[PBEsol] ScHf3N4 (space group No. 221), O_i (remark: sensitive to the k-mesh): binding energy of one added O atom = 0.36 eV
[r2SCAN] Ti4TaC4 (space group No. 87), O_i: binding energy of one added O atom = 5.16 eV, volume that one added O atom takes up = 0.4 Å³, change of the cell's net moment with one O atom added = 0.00 μB
[r2SCAN] Hf2TaC2 (space group No. 15), O_i: binding energy of one added O atom = 5.03 eV, volume that one added O atom takes up = -1.1 Å³, change of the cell's net moment with one O atom added = 0.00 μB
[r2SCAN] SrGa4O7 (space group No. 15), O_i: binding energy of one added O atom = -1.33 eV, volume that one added O atom takes up = 6.8 Å³, change of the cell's net moment with one O atom added = 0.00 μB
[BEEF-vdW] NiIr2 (space group No. 71), O_i: binding energy of one added O atom = -1.33 eV, volume that one added O atom takes up = 8.8 Å³, change of the cell's net moment with one O atom added = 0.00 μB
[r2SCAN] Sc5As4Te (space group No. 71), O_i: binding energy of one added O atom = 2.26 eV, volume that one added O atom takes up = 12.9 Å³, change of the cell's net moment with one O atom added = 0.00 μB
[r2SCAN] HgSb2 (space group No. 164), O_i: binding energy of one added O atom = 1.14 eV, volume that one added O atom takes up = 20.9 Å³, change of the cell's net moment with one O atom added = 0.00 μB
[r2SCAN] Cu7Ag (space group Pmmm), interstitial O: binding energy of one added O atom = 0.22 eV, volume that one added O atom takes up = 11.0 Å³, change of the cell's net moment with one O atom added = 0.00 μB
[r2SCAN] TaMoC (space group No. 12), O_i: binding energy of one added O atom = 1.96 eV, volume that one added O atom takes up = 8.7 Å³, change of the cell's net moment with one O atom added = 0.00 μB
[r²SCAN+rVV10] Sc3SbTe3 (space group No. 214), O_i: binding energy of one added O atom = 2.62 eV, volume that one added O atom takes up = 14.4 Å³, change of the cell's net moment with one O atom added = 0.00 μB
[r2SCAN] ZnBe3O4 (space group No. 121), O_i: binding energy of one added O atom = -2.64 eV, volume that one added O atom takes up = 9.0 Å³, change of the cell's net moment with one O atom added = 0.00 μB
[r2SCAN] Mg3Si2 (space group No. 127), O_i (remark: sensitive to the k-mesh): binding energy of one added O atom = 4.42 eV
[r2SCAN] Zr10Si3Sb3 (space group P-62m), interstitial O (remark: in a cell of 16 atoms): binding energy of one added O atom = 5.64 eV, volume that one added O atom takes up = -5.6 Å³
[r²SCAN+rVV10] Ga4SnSb2Te (space group I-42m), interstitial O (remark: with the framework broken): binding energy of one added O atom = 1.61 eV
[r2SCAN] Ti3WMo2B4 (space group No. 38), O_i: binding energy of one added O atom = 1.81 eV, volume that one added O atom takes up = 6.6 Å³, change of the cell's net moment with one O atom added = 0.00 μB
[r2SCAN] Ti3P-type Nb3Si (space group No. 86), O_i: binding energy of one added O atom = 2.92 eV, volume that one added O atom takes up = 7.2 Å³, change of the cell's net moment with one O atom added = 0.00 μB